Calculated properties

DFT (LDA) gives In2Ga3AsBi4 (R3m, No. 160) (lattice fixed to that of In2Ga3AsSb4) a calculated band gap E_g of 0.00 eV.